Simulation summary

According to DFT-r2SCAN, the BC8 Si(001) surface (H-terminated 10.0 Å slab) has a centre-to-centre vertical distance between the film's highest and lowest atoms other than hydrogen of 7.801 Å and a closest contact distance among atoms other than hydrogen of 2.306 Å.